DFT results

Formula & Case & Functional & net atomic charge of Zn from Bader analysis, defect charge state +2 [e] \\
\hline
B-O5Ta2 & Zn interstitial (Zn_i) & r²SCAN & 1.37 \\